Calculated properties

4H-SiC, iron at the carbon position, 4H, Fe_C(k), q = 0, relaxed to an off-site Fe_i–V_C-like geometry, n_def = 1×10²⁰ cm⁻³, orientational average by PBEsol (partly with r²SCAN force constants) + T-matrix and Boltzmann transport (remark: the same calculation in r2SCAN missed its lab check; from a small supercell, whose images affect the defect strongly) -> lattice thermal conductivity at 300 K (with only the defect's mass change) 229 W/(m K), lattice thermal conductivity at 300 K (with only the defect's force-constant change) 173 W/(m K)